DFT results

Compound; Space group; System; Theory; Remark; Result
ZnHg5S6; No. 156; V(S)^0 (site 2 of 6), 36-atom cell, from the pure elements; AM05; doubtful: it includes the strain energy of another functional's geometry; defect formation energy 1.92 eV
TlLiSSe; No. 5; Te(S), 1 in 10; DFT-PBEsol; -; "computed widest gap near the Fermi level 0.866 eV; computed gap between filled and empty levels 0.866 eV"